First-principles data

AsH3 on GaN(0001) with 75% of top Ga sites capped by NH2 and 25% by NH3, adsorbed without dissociation, 0.95/nm² by r2SCAN+rVV10 (remark: the slab has an unscreened polarization field) → total Bader charge summed over the adsorbate atoms, net of nuclear charge -0.01 e, VL shift upon adsorption 0.06 eV
SiHCl2/CH3-covered tetragonal WSi2(112) (Si-terminated, 4.8 CH3/nm²), 1.24 nm² surface supercell by rev-vdW-DF2 (remark: the surface itself rearranges; the layer rearranges into a higher form than its reference, and a lower one may exist) → q_Bader(ads) -0.41 e, Δφ on adsorption 0.51 eV, highest harmonic wavenumber of the adsorbate 2064 1/cm
CO adsorbed on Rh(211) precovered with 9.4 CO per nm², 1.07 nm² cell by rev-vdW-DF2 → q_Bader(ads) -0.29 e, Δφ on adsorption 0.11 eV, highest harmonic wavenumber of the adsorbate 1749 1/cm
HCOOH on the chlorinated monoclinic HfO2(-111) slab, terminal Cl at 2.3 nm⁻² and bridging Cl at 6.9 nm⁻², adsorbed without dissociation, 0.76/nm² by r2SCAN+rVV10 → total Bader charge summed over the adsorbate atoms, net of nuclear charge 0.01 e, VL shift upon adsorption -0.54 eV
(CH3)2NNH2 adsorbed on Mo(110) precovered with 10.7 CO per nm², 1.12 nm² cell by rev-vdW-DF2 → q_Bader(ads) 0.23 e, Δφ on adsorption -0.79 eV, highest harmonic wavenumber of the adsorbate 3342 1/cm
AlH(CH3)2 adsorbed on Al/Ir-terminated IrAl(110) precovered with 9.8 F per nm², 1.02 nm² cell by rev-vdW-DF2 (remark: the surface itself rearranges; the layer rearranges into a higher form than its reference, and a lower one may exist; an adsorbed state may be short-lived; it may split as it lands; the layer has a lower arrangement that the search missed; the search may have missed a lower arrangement of the layer; may include a further rebuilding of the surface) → q_Bader(ads) 1.16 e, Δφ on adsorption -0.44 eV, highest harmonic wavenumber of the adsorbate 3031 1/cm
SiH4 adsorbed on Si-terminated NbSi2(10-12) precovered with 16.9 Nb per nm², 1.53 nm² cell by rev-vdW-DF2 (remark: the surface itself rearranges; the layer rearranges into a lower form than its reference; an adsorbed state may be short-lived; it may split as it lands; the layer is metastable) → q_Bader(ads) -1.25 e, Δφ on adsorption 0.05 eV, highest harmonic wavenumber of the adsorbate 2107 1/cm
SiMe4 adsorbed on fluorinated rutile SnO2(110), with 4.7 terminal F and 4.7 bridging F per nm², coverage 0.78 per nm², intact by r2SCAN+rVV10 (remark: the gap nearly closes, so it's sensitive to the cell and method; at best metastable, as a reacted form is lower in r2SCAN+rVV10) → total Bader charge summed over the adsorbate atoms, net of nuclear charge 0.15 e, VL shift upon adsorption -0.63 eV
ZrCp2 adsorbed on Al-terminated D023-ZrAl3(110) by rev-vdW-DF2 → q_Bader(ads) -0.05 e, change in work function due to adsorption of one adsorbate per 2.45 nm² -0.27 eV, highest harmonic wavenumber of the adsorbate 3152 1/cm
WF6 adsorbed on TiN(111) terminated by a complete F layer on the sites of the next N layer, adsorbed without dissociation, 1.08/nm² by r2SCAN+rVV10 (remark: an idealized termination) → total Bader charge summed over the adsorbate atoms, net of nuclear charge -0.21 e, ΔΦ 0.89 eV
Al(CH3)2Cl adsorbed on (110)-oriented, Al/Ni-terminated NiAl after prior adsorption of 7.5 Cl atoms per nm², 0.94 nm² surface supercell by rev-vdW-DF2 (remark: the layer rearranges into a higher form than its reference, and a lower one may exist; an adsorbed state may be short-lived) → q_Bader(ads) -0.15 e, Δφ on adsorption 0.41 eV, highest harmonic wavenumber of the adsorbate 3097 1/cm
atomic H adsorbed on Ru/Si-terminated CsCl-type RuSi(110) precovered with 6.2 CO per nm², 0.97 nm² surface supercell by rev-vdW-DF2 → q_Bader(ads) -0.16 e, Δφ on adsorption 0.03 eV, highest harmonic wavenumber of the adsorbate 1842 1/cm
adsorbed N2 on Ru(0001) bearing 1.3 preadsorbed 1,5-cyclooctadiene (cod) molecules per nm², 1.59 nm² cell, cod: 1,5-cyclooctadiene by rev-vdW-DF2 → q_Bader(ads) -0.31 e, Δφ on adsorption 0.10 eV, highest harmonic wavenumber of the adsorbate 2088 1/cm
SiHMe3 adsorbed on hydroxylated wurtzite ZnO(10-10), with 3.0 terminal OH, 3.0 bridging OH and 3.0 H2O per nm², adsorbed without dissociation, 0.75/nm² by r2SCAN+rVV10 → total Bader charge summed over the adsorbate atoms, net of nuclear charge 0.02 e, VL shift upon adsorption -0.18 eV
SiCH3 adsorbed on Ni-terminated δ-Ni2Si(100) (axes b < a < c) precovered with 2.9 PF3 per nm², 1.05 nm² surface supercell by rev-vdW-DF2 → q_Bader(ads) 0.43 e, Δφ on adsorption -0.21 eV, highest harmonic wavenumber of the adsorbate 3049 1/cm
RuCp2 adsorbed on bare rutile GeO2(110), adsorbed without dissociation, 0.93/nm² by r2SCAN+rVV10 → total Bader charge summed over the adsorbate atoms, net of nuclear charge 0.36 e, VL shift upon adsorption -2.40 eV